Calculated properties

DFT-r2SCAN gives hexagonal LiCdP in #186 a magnetic moment of 0.00 μ_B/atom.
r²SCAN+rVV10 predicts that monoclinic PdNb2Se5 in #12 has a magnetic moment of 0.00 μ_B/atom.
DFT-r2SCAN gives tetragonal LaPtSn3 in #107 a magnetic moment of 0.00 μ_B/atom.
r²SCAN+rVV10 predicts that orthorhombic Cr2Se2BrCl in #25 (remark: the magnetic order is undecided) has a magnetic moment of 1.00 μ_B/atom.